DFT results

formula  space group  case  functional  remark  result  measured
ordered W$_{0.5}$Mo$_{0.5}$S$_{1.5}$Se$_{0.5}$  -  In replacing W (In$_{W}$) in a sheet, 1 out of 6  GGA-PBEsol  doubtful  work function φ 5.5 eV  -
tetragonal Al$_{3}$GaSc$_{2}$N$_{6}$  No. 99  Y replacing Sc (Y$_{Sc}$) (site 1 of 2), 1 out of 8  HSE  -  calculated widest DOS gap near the Fermi level E$_{F}$ 1.874 eV; calculated E$_{LUMO}$ − E$_{HOMO}$ 1.874 eV  -
monoclinic ordered FrNa$_{0.5}$Li$_{1.5}$P  No. 6  -  GGA-PBEsol  -  arithmetic mean of the Voigt and Reuss shear moduli 9.69 GPa; Young's modulus (Voigt–Reuss–Hill average) 24.66 GPa; highest zone-center phonon frequency of the computed cell 431.9 cm⁻¹; energy of mixing ΔE$_{mix}$ (reference states: FrNa$_{2}$P and FrLi$_{2}$P, both in space group Pmmn) 28.86 meV/atom; VRH Poisson's ratio 0.272; polycrystalline longitudinal elastic wave velocity v$_{l}$ 2.685 km/s  -
Ti3Rh2Au  P4/mmm  Zr substituting for Ti (next to 8 Rh and 4 Ti), 1 in 12  MACE-MPA-0 (machine-learned potential)  -  substitution energy E$_{sub}$ 0.4 eV  -
tetragonal AuNb$_{2}$Ta$_{3}$  No. 123  (110) slab, 9.4 Å thick film  r²SCAN  -  ⟨d$_{NN}$⟩ 2.748 Å; separation of the film's two opposite outermost atomic planes 7.257 Å; smallest interatomic separation 2.714 Å  -
Re2SSe3  P-1  sheet, 3 layers  LDA  -  conduction band minimum below the vacuum level 4.3 eV  -
orthorhombic aluminum selenide  No. 44  (110) slab, 18.1 Å thick film  HSE03  -  calculated minimum vertical band gap 2.768 eV  bulk Al2Se3 (defect wurtzite, P63mc): band gap 3.1 eV (300 K)
rhombohedral AuCo$_{2}$Sc$_{4}$  No. 166  -  GGA-PBEsol  -  near-Fermi-level density of states (DOS, window half-width ≈ 0.2 eV) 0.549 states/eV per atom; arithmetic mean of the Voigt and Reuss shear moduli 38.31 GPa; Young's modulus (Voigt–Reuss–Hill average) 102.3 GPa; elastic constant C$_{11}$ 149.1 GPa; elastic constant C$_{12}$ 86.23 GPa; elastic constant C$_{13}$ 78.23 GPa  -
orthorhombic Zn$_{3}$Ba$_{4}$Ge  No. 25  -  r²SCAN  -  a-axis length 4.592 Å; unit-cell parameter b 5.225 Å; unit-cell parameter c 11.43 Å  -
rhombohedral TeSe$_{2}$  No. 166  two-dimensional crystal, 5 layers thick  HISS  -  calculated electronic band gap 0.7 eV  -
Ba3SrRhAu  Pmm2  -  r²SCAN  doubtful: the cell and its end members may not have kept one structure  energy of mixing ΔE$_{mix}$ (reference states: Sr$_{4}$RhAu and Ba$_{4}$RhAu, both in space group P4/mmm) 3.380 meV/atom  -
hexagonal PtTbP  No. 187  -  r²SCAN  -  volume 19 Å³/atom  -
tetragonal In$_{2}$La$_{4}$O  No. 139  (100) slab, 9.8 Å thick film  r²SCAN  -  specific surface energy 0.9 J m⁻²  -
Ta6C3N  R3  -  GGA-PBEsol  -  near-Fermi-level density of states (DOS, window half-width ≈ 0.4 eV) 0.393 states/eV per atom  -
tetragonal GaNi$_{7}$P$_{2}$  No. 139  neutral vacancy on the Ni sublattice (V$_{Ni}$) (12-fold site), 50-atom simulation cell, with respect to the elemental phases  GGA-PBEsol  -  energy of formation 1.1 eV  -
SrRu2IrGa4  R-3m  neutral Sr interstitial, 32-atom cell  GGA-PBEsol  -  near-Fermi-level density of states (DOS, window half-width ≈ 0.4 eV) 0.543 states/eV per atom  -
monoclinic Nb$_{3}$Ta$_{8}$  No. 12  (110) slab, 4.4 Å thick film  GGA-PBEsol  -  work function φ 4.2 eV  -
hexagonal ordered In$_{1.5}$Al$_{0.5}$O$_{3}$  No. 187  (11$\bar{2}$0) slab, 3.4 Å thick film  LDA  doubtful: it includes the strain energy of another functional's geometry  specific surface energy 1.2 J m⁻²  -
orthorhombic SnNbTi$_{2}$  No. 63  (010) slab, 9.6 Å thick film  LDA  doubtful: it includes the strain energy of another functional's geometry  specific surface energy 2.0 J m⁻²  -
cubic K$_{2}$SCl$_{6}$  No. 225  Se replacing Cl (Se$_{Cl}$), 1 out of 24  r²SCAN  -  total magnetic moment per cell 1 μ_B; largest atomic spin magnetic moment 0.471 μ_B  -
Ra2Sn  Fm-3m  (111) surface, 14.7 Å film  r²SCAN+SOC  -  VBM depth below vacuum 2.1 eV  -
tetragonal GaPtLaN  No. 129  neutral Ga-on-La antisite defect (Ga$_{La}$), 32-atom supercell  OFR2  -  near-Fermi-level density of states (DOS, window half-width ≈ 0.4 eV) 0.328 states/eV per atom  -
monoclinic Au$_{6}$La$_{5}$Ca  No. 12  neutral Ca self-interstitial (Ca$_{i}$), 24-atom supercell  HSE  -  near-Fermi-level density of states (DOS, window half-width ≈ 0.4 eV) 0.627 states/eV per atom  -
RuRhAlSi  F-43m  neutral Ru-on-Al antisite, 32-atom cell, from the pure elements  SCAN  doubtful: it includes the strain energy of another functional's geometry  energy of formation 3.8 eV  -